With LC-ωPBE-D3(BJ)/SMD//B3LYP-D4, we obtain for the aqueous cleavage of the Si-H bond of Si(SiH3)3-H (a cluster model of silicon) by HF (4 further explicit waters, etchant at 1 mol/L, associative path) (remark: this method missed its lab check; the vibrations don't confirm a saddle) a free energy of TS1 with respect to the isolated reactants at 25 °C (Si–F formation with 2 H transfers) of 90.3 kJ/mol.

With PBEsol + Kubo-Greenwood, we obtain for the amorphous phase of Ru₃₆W₅₄C₁₀ (static configuration from a melt quench) (remark: the same calculation in r2SCAN missed its lab check on glasses; a learned potential made the glass) a residual electrical resistivity of 130 micro-ohm cm.

Calculations on an ordered monolayer of the sulfonic acid C18H38O3S (R-SO3H → RSO3* + H*, R = octadecyl, H* on a surface anion) on bare MgO(100) (3.25 molecules per nm², 2 per cell) with rev-vdW-DF2 yield a tail gauche bond count of 0 per cell, a mean number of surface anchoring bonds of 2.5 per molecule and a mean O_ads–Mg_surf bond length of 2.16 Å.

Calculations on the band of the rock of CH3 bonded to N (mixed with the antisymmetric N-C stretch of CH3 bonded to N; the 2nd highest in wavenumber of 4 such; 10 modes per cell) at the reacting site after the step Hf(NMe2)4 → Hf(NMe2)3* + NMe2* on pristine Ru(0001) (supercell cross-section 1.0 nm²) with r2SCAN+rVV10 (remark: such values missed their lab check in r2SCAN+rVV10; the product may have lower forms) yield a harmonic wavenumber of the lowest mode in the band of 1046 cm^-1 and a harmonic wave number of the uppermost mode in the band of 1145 cm^-1.

With ωB97M-V//ωB97X-D3(BJ), we obtain for the protolytic elimination of HI from SiH₂IOCH₃ + CH₃OH to form SiH₂(OCH₃)₂ in the gas phase (remark: this method missed its lab check on activation energies) a Δ‡H at 298 K (singlet PES, referenced to separated reactants) of 34.2 kJ/mol.

Calculations on the C54 TiSi2(001) / 7 atomic planes of N-terminated rock-salt TaN(111) / C54 TiSi2(001) junction (in bottom-up order, commensurate supercell of 3:7:3 surface cells, at most 0.4% strain, close-packed directions of adjacent crystals misoriented by 18° then 18°, a shortest and c longest) with PBEsol + Landauer transport (remark: the same calculation in r2SCAN missed its lab check on sharp joins of pure metals; an idealized interface; a layer is distorted or partly rebuilt) yield a specific resistance of 6.32 fΩ m², a R̄ of 77.3 % and a ballistic Landauer conductance per unit area of 0.1224 ×10¹⁵ S/m².

Calculations on the reaction Al(CH3)(Cp)* → Al(CH3)* + (Cp)* on Al/Cu-terminated θ-CuAl2(101) with harmonic transition-state theory on RPBE//rev-vdW-DF2 yield a decadic logarithm of the forward rate coefficient in s⁻¹ at 200 °C of 10.8, a decadic logarithm of the forward rate coefficient in s⁻¹ at 300 °C of 11.1, a decadic logarithm of the forward rate coefficient in s⁻¹ at 400 °C of 11.3 and a log10 of the backward rate constant in site⁻¹ s⁻¹ at 300 °C and unit coverages of 9.7.

Calculations on a lone V adatom on Cl/Si(111) with every first-layer Si atom bearing one Cl with r2SCAN+rVV10 (remark: this method missed its lab check on metal adatoms; a lower site may have been missed; one such structure, met by chance) yield an adsorption energy from the isolated gas-phase atom, surface-incorporated or rearranged configuration of -4.005 eV.

With DD-r2SCAN, we obtain for a Ru dopant on a Ti site in rutile TiO₂ in P4₂/mnm (spin state with total moment 2 μB for defect charge 0 and 1 μB for defect charge -1) (remark: depends on the cell's size; such values missed their lab check) a Franck–Condon relaxation energy in charge state 0 after a vertical transition from charge state -1 of 0.70 eV, a dimensionless Huang–Rhys coupling constant S for the defect relaxing in charge state 0 from its charge -1 geometry of 13, a ħω_eff, charge state q = 0, along the 0/-1 configuration coordinate of 45 meV, a Franck–Condon relaxation energy in charge state -1 after a vertical transition from charge state 0 of 0.67 eV, a dimensionless Huang–Rhys coupling constant S for the defect relaxing in charge state -1 from its charge 0 geometry of 12 and a ħω_eff, charge state q = -1, along the 0/-1 configuration coordinate of 44 meV.

Calculations on an In atom (bonded to 6 O at 2.11 to 2.28 Å) (the lower in coupling of 2 such) in amorphous oxide with a metal composition of In:Ga:Zn = 3:2:1 (quenched sample no. 5, free of defects) with HSE06 on r2SCAN geometries (remark: such values missed their lab check, which had only other elements; a learned potential made the glass) yield an indium-115 quadrupolar coupling C_Q of 87 MHz.

Calculations on the etch step SOCl2(g) → Cl (on 2 La) + SOCl (on 1 La and 1 O), with the surface's La-O formed (SOCl2 breaking its S-Cl bond) on bare hex-La₂O₃(0001) (supercell cross-section 1.20 nm²) with RPBE//r2SCAN+rVV10 (remark: not checked against measurements; the adsorbed state is a chemically bound adduct; the path starts from an adduct) yield an adsorption energy ΔE_ads of the unreacted species (more negative = more strongly bound) of 0.01 eV.

With r²SCAN, we obtain for a Zn atom (with a share of the trapped electrons; neighbours O at 2.00, 2.00 and 2.09 Å; nearest metal Zn at 2.43 Å; 2.25 Å from the defect) at interstitial H (charge -1; as a hydroxyl; nearest metals Zn at 2.2 Å, Zn at 2.4 Å, Zn at 2.4 Å, Zn at 2.4 Å and Zn at 2.8 Å) in amorphous Ga-Zn oxide (Ga:Zn = 1:5) (remark: such values missed their lab check; a learned potential made the glass; it may ionize in a larger cell; metals trap two of the electrons, and in HSE06 such forms are almost never as stable as charge +1; includes a lasting rearrangement of the glass) a C_Q(⁶⁷Zn) of 15.8 MHz and an asymmetry ηQ of the quadrupole coupling tensor of 0.38.

With vdW-DF2, we obtain for HCOOH adsorbed on the clean Pd(111) surface (0.95 intact molecules per nm²) a shortest O(adsorbate)-Pd(surface) bond length of 2.39 Å.

Calculations on an N vacancy near the interface of Si2N2O on Si(001) (1.4 Å into the amorphous Si2N2O from interface 1, at a site bonded to 3 Si, Fermi level at the VBM of Si, against N2 molecules) with r²SCAN (remark: one site in one model; includes a wider rearrangement of the stack; not checked against measurements) yield a formation energy of the -1 charge state of 4.22 eV.

With HSE06, we obtain for V_O + H near the interface of a-Al₂O₃ on a-In₃GaZn₂O₈ (1.3 Å from interface 1 on the amorphous Al₂O₃ side) (remark: one site in one model; the defect moves or rebonds away from this site; a lower state of another sort isn't counted; a lower structure may be missing; the passivant doesn't stay bonded at the defect; includes a wider rearrangement of the stack; not checked against measurements) a binding energy relative to interstitial H 5.8 Å into amorphous Al₂O₃, bound positive, Fermi level at the amorphous In₃GaZn₂O₈ valence band edge of 0.67 eV and an EB, positive when bound, relative to interstitial H 5.8 Å deep in amorphous Al₂O₃, EF = E_CBM of amorphous In₃GaZn₂O₈ of 0.67 eV.

Calculations on an N atom (bonded to 2 C and Zr, and to Al of the surface; one of 2 alike) of intact adsorbed ZrCp(NMe2)3 on bare Al(111) (coverage 0.91 per nm²) with PBEsol ΔSCF on r2SCAN+rVV10 geometries (remark: its lab check passed, but had no case like this; partly dissociated, with a bond stretched by over 18%) yield an EB(N 1s) (EF = 0, calibrated to one experimental line) of 398.75 eV.

Calculations on the [Y(C₂H₇O₇P₂)(H₂O)₆]2+ cation in aqueous media (square antiprismatic, singlet, ligand bound by 2 phosphoryl O, protonated at alcohol O and phosphoryl O ×3; ligand, in any protonation state: 1-hydroxyethane-1,1-diphosphonate) with B3LYP-D4/C-PCM with no outer waters yield a d(O–H) of the most positively charged hydrogen of 0.974 Å, an E_ZPE of 694.5 kJ/mol and a CN of Y of 8.

Calculations on the clean Au(100) surface after uptake of 11.9 H atoms/nm² (1.34 nm^2 surface supercell) with RPBE//r2SCAN+rVV10 (remark: r2SCAN+rVV10 missed its lab check on level shifts) yield an electron work function of 5.02 eV and a shift in work function (ΔΦ) caused by the surface modification of 0.17 eV.

Calculations on an interstitial C atom in β-Ga₂O₃ (charge +1, spin 1/2, about C1 symmetry, nucleus: Ga with 6 O at 1.93 to 2.08 Å, 3.2 Å from the atom with the most spin) with PBEsol on HSE06 geometries (remark: this charge is never the stable one) yield a ⁶⁹Ga quadrupolar coupling constant CQ of 18.7 MHz and a Voronoi spin population of the atom of 0.017 electrons.

Calculations on wurtzite GaN co-doped with Mg (16.7% of cation sites) and Ge (16.7% of cation sites) (zero stress, one Ga₃₂Mg₈Ge₈N₄₈ SQS supercell, coherent switching path through the planar layered-hexagonal structure) with PBEsol (remark: the same calculation in r2SCAN+rVV10 missed its lab check; real films switch at far lower fields) yield an Ec (intrinsic, max. path slope, forward) of 38.2 MV/cm and an intrinsic Ec from the steepest slope of the path (backward) of 38.5 MV/cm.

With LAK on r2SCAN geometries, we obtain for GaSb:P (F-43m, N_P = 5.5×10²⁰ cm⁻³, 3.12% of Sb sites) (ordered neutral dopants, r2SCAN+rVV10 lattice parameters of the pristine host, spin-orbit coupling neglected) (remark: the same calculation in HSE06 missed its lab check; other states lie between the host-like edges) a calculated ΔEg on doping (host-like band edges) of -0.051 eV.

Calculations on the aqueous cleavage of the W-O bond of WO2(OH)-OWO2OH (a cluster model of WO3) by HF (4 further explicit waters, etchant at 1 mol/L, a path on which the metal first binds the new group) with LC-ωPBE-D3(BJ)/SMD//B3LYP-D4 (remark: this method missed its lab check; the change with temperature is unreliable; the metal has fewer neighbors than in many solids, so may react far more easily than its film; the metal may hold too few waters; ωB97M-V's barriers on metals are below measured ones; forms with a further bridge, which can be much lower, were left out) yield a per-bond log10 TST rate (rate in s⁻¹) for 1 M etchant at T = 80 °C of 4.6.

Calculations on o-Hf₀.₅Zr₀.₅O₂ (Pca2_1) anion-doped with Se on 3.12% of the anion sublattice (σ = 0, one Hf₁₆Zr₁₆O₆₂Se₂ SQS supercell, coherent polarization reversal with polar/spacer layer exchange) with LDA (remark: not checked against measurements) yield an energy of the switched state relative to the initial state, with the dopant sites unchanged of 48.5 meV per formula unit and a ferroelectric polarization Ps along c, half of the total reversal 2P_s of 62.4 μC cm⁻².

Calculations on one Ne atom in Ta₂O₅ glass (at one cell's bottleneck, in a ring of 5 Ta and 5 O atoms, centred 1.5 Å from the nearest atom of the undisturbed glass, closest contact Ne to O 2.29 Å) with PBE0-D3(BJ) on r2SCAN+rVV10 geometries (remark: not checked against measurements; a learned potential made the glass; the top is approximate, as no saddle converged) yield an activation energy for permeation, from the gas phase to the top of the easiest path through the glass of 1.31 eV and an overall diffusion barrier along the optimal minimum-energy path (MEP) through the glass, referenced to the lowest-energy site of 1.26 eV.